According to HSE06 with spin-orbit coupling where it matters, over all directions, trigonal Zn4As8O7 (P3) (carriers: electrons) has an electron effective mass m* of 0.35 m0.